Q: What does HSE06 + SOC give for the In0.0625Al0.9375As0.5P0.5/Ge interface, strained to Ge (110) (remark: this method failed a lab check: barrier for electrons)?
A: The electron barrier from the first layer into the second is 0.072 eV.

Task: estimate the r²SCAN result for RhO2 on H-terminated diamond(111).
Answer: interface energy 0.56 J/m²

Task: estimate the r²SCAN+rVV10 with HSE06 band edges result for Ta3N5(023) (Cmcm) on top of Bi2O2Se(101) (I4/mmm).
Answer: valence offset (film less substrate) -0.28 eV

Task: estimate the r²SCAN with HSE06 band edges result for a Hf5Si3 contact on Si(001), with interfacial Ir (remark: this method failed its lab check).
Answer: electron barrier 0.34 eV and hole barrier 0.78 eV